chalcopyrite CuAlS2 (I-42d) by r2SCAN meta-GGA -> Fröhlich coupling constant αh 0.72, electron polaron coupling constant α 0.40
Mg2CrN3 (Cmc21) by r2SCAN meta-GGA -> centroid of the Mg-projected phonon DOS 305 cm⁻¹, centroid of the Cr-projected phonon DOS 360 cm⁻¹, centroid of the N-projected phonon DOS 524 cm⁻¹
wurtzite ZnTe by r²SCAN+SOC -> intrinsic σ/τ along the a axis at 900 K 0.00016 ×10¹⁸ per Ω m s, intrinsic electrical conductivity in the c direction divided by the relaxation time at 900 K 0.00012 ×10¹⁸ per Ω m s
AsSeS (P21) by r²SCAN+rVV10 -> formation enthalpy -0.06 eV/atom
BaV2O6 (C2/m), valence-band holes by r²SCAN+SOC (remark: The holes are so heavy that they may hop rather than move in bands, which the calculation assumes) -> S at carrier concentration 1e+18 cm⁻³ and T = 600 K 872 uV/K, S at carrier concentration 1e+19 cm⁻³ and T = 600 K 674 uV/K, S at carrier concentration 1e+20 cm⁻³ and T = 600 K 476 uV/K, S at carrier concentration 1e+21 cm⁻³ and T = 600 K 277 uV/K
SnSi2O6 (C2/c), holes by HSE06+SOC -> peak thermoelectric power factor per relaxation time at room temperature 13 ×10¹⁰ W/(m K² s), peak thermoelectric power factor per relaxation time at 600 K 22 ×10¹⁰ W/(m K² s), peak thermoelectric power factor per relaxation time at 900 K 24 ×10¹⁰ W/(m K² s)
VS3O9 (Cc) by r²SCAN+U and HSE06 -> stiffness coefficient c44 15.0 GPa, stiffness coefficient c55 22.2 GPa, stiffness coefficient c66 18.0 GPa, stiffness coefficient c15 2.7 GPa, stiffness coefficient c25 0.3 GPa, stiffness coefficient c35 -2.4 GPa
CaAuIn2 (Cmcm) by r2SCAN meta-GGA -> rms vibrational amplitude of In in the a direction at 298 K 0.105 angstrom, RMS atomic displacement (In, b axis, 298 K) 0.105 angstrom, u_rms,∥c(In, 298 K) 0.091 angstrom
Bi5CuS8 (C2) by r2SCAN meta-GGA -> upper limit of the phonon spectrum 316 cm⁻¹, highest zone-center longitudinal optical phonon frequency 316 cm⁻¹, arithmetic mean of the phonon frequencies 149 cm⁻¹, TD derived from the average phonon frequency 286 K, width of the largest phonon bandgap 7 cm⁻¹, zero-point energy (ZPE) 27.7 meV per atom
12R-Ba4CeMn3O12 by r²SCAN+U -> centroid of the Ba-projected phonon DOS 94 cm⁻¹, centroid of the Ce-projected phonon DOS 183 cm⁻¹, centroid of the Mn-projected phonon DOS 341 cm⁻¹, centroid of the O-projected phonon DOS 389 cm⁻¹
ZnAlPSe (R3m), at 300 K by r2SCAN meta-GGA -> lattice thermal conductivity κL in the a direction 27 W m-1 K-1, b-direction phonon thermal conductivity kph 27 W m-1 K-1, LTC along the c-axis 20 W m-1 K-1
HfVGe (P4/nmm) by r2SCAN meta-GGA -> upper limit of the phonon spectrum 315 cm⁻¹, arithmetic mean of the phonon frequencies 193 cm⁻¹, TD derived from the average phonon frequency 371 K, width of the largest phonon bandgap 0 cm⁻¹, zero-point energy (ZPE) 36.0 meV per atom, specific heat at constant volume at 298 K 0.229 J/g·K
CaCu3Co4O12 (Im-3) by r²SCAN+U -> dω/dP of the highest-frequency phonon 4.4 cm-1/GPa, Grüneisen parameter γi of the highest-wavenumber mode 1.35, lowest mode Grüneisen constant from 50 cm-1 upwards 0.38, B0 213 GPa
pyrite-type MgTe2 (Pa-3), at 300 K by r²SCAN+rVV10 -> ω at 50% κph accumulation (100 nm grains) 59 cm⁻¹, ω at 90% κph accumulation (100 nm grains) 87 cm⁻¹
Ca2ScGaS5 (Cmc21), electron carriers by HSE06+SOC -> peak thermoelectric power factor per relaxation time at room temperature 4.4 ×10¹⁰ W/(m K² s), peak thermoelectric power factor per relaxation time at 600 K 12 ×10¹⁰ W/(m K² s), peak thermoelectric power factor per relaxation time at 900 K 18 ×10¹⁰ W/(m K² s)
Gd2SiO5 (C2/c), at 600 K by r2SCAN meta-GGA -> lattice thermal conductivity along the a axis within a single 100 nm grain 1.5 W m-1 K-1, b-axis κph within one 100 nm crystallite 1.5 W m-1 K-1, lattice thermal conductivity along the c axis within a single 100 nm grain 1.6 W m-1 K-1
Mg3WO6 (R-3), at 300 K by r2SCAN meta-GGA -> median mean free path of heat carriers 29 nm, median group velocity of heat-carrying phonons 3.4 km s⁻¹, median lifetime of heat-carrying phonons 7.3 ps
BaPt (P63/mmc) by PBEsol+SOC -> plasma frequency ωp 2.0 eV, root-mean-square Fermi velocity 0.45 ×10⁶ m/s, ω_log 7.6 meV, Allen–Dynes root-mean-square phonon frequency ω2 8.7 meV, EPC constant λ × second moment of the phonon energy ⟨ω²⟩ 9.8 meV², median phonon energy weighted by α²F(ω)/ω 7.4 meV
Sc3CrO6 (R-3) by r²SCAN+U -> phonon contribution to the Helmholtz free energy (T = 50 K) 72 meV per atom, phonon contribution to the Helmholtz free energy (T = 100 K) 72 meV per atom, phonon contribution to the Helmholtz free energy (T = 200 K) 66 meV per atom, phonon contribution to the Helmholtz free energy (T = 298 K) 54 meV per atom, phonon contribution to the Helmholtz free energy (T = 600 K) -18 meV per atom, phonon contribution to the Helmholtz free energy (T = 1000 K) -169 meV per atom
Cu3(SeO3)2Br2 (C2/m), at 300 K by r²SCAN+rVV10 -> lattice thermal conductivity (kL) 1.7 W m-1 K-1, isotopically pure lattice thermal conductivity 1.7 W m-1 K-1, κ_lat (grain size 100 nm) 1.3 W m-1 K-1, lattice contribution to the thermal diffusivity 0.82 mm²/s, constant-volume heat capacity 2.06 MJ/(m³ K), heat-capacity-weighted mean anharmonic linewidth relative to frequency (%) 4.7
Cu2HgSnSe3S (Cm) by r2SCAN meta-GGA -> rms vibrational amplitude of S in the a direction at 298 K 0.112 angstrom, RMS atomic displacement (S, b axis, 298 K) 0.111 angstrom, u_rms,∥c(S, 298 K) 0.107 angstrom
MgHgS2 (P-4m2), at 300 K by r2SCAN meta-GGA -> lattice thermal conductivity κL in the a direction 3.0 W m-1 K-1, b-direction phonon thermal conductivity kph 3.0 W m-1 K-1, LTC along the c-axis 1.4 W m-1 K-1
HgCd2Se2S (Cmc21), at 300 K by r²SCAN+rVV10 -> median mean free path of heat carriers 20 nm, median group velocity of heat-carrying phonons 1.3 km s⁻¹, median lifetime of heat-carrying phonons 13 ps
MgZnS2 (I-42d), at 300 K by r2SCAN meta-GGA -> median mean free path of heat carriers 220 nm, median group velocity of heat-carrying phonons 3.0 km s⁻¹, median lifetime of heat-carrying phonons 54 ps